When the dissociation step *Al(CH3)3 → *Al(CH3)2 + *CH3 on the (321) facet of Mo is calculated with RPBE//rev-vdW-DF2 (remark: no saddle was found on the path), the energy of the proposed path's top above the adsorbed reactant is 0.11 eV and the energy of the proposed path's top relative to the gas-phase reactant is -1.18 eV.